Calculated properties

HSEsol predicts that monoclinic SrH4O2Br2 (C2/m) has a computed E_gap of 6.01 eV.

GAM predicts that YGaH6 (R-3m) has a DOS near EF (about ±0.2 eV) of 0.067 states/eV per atom.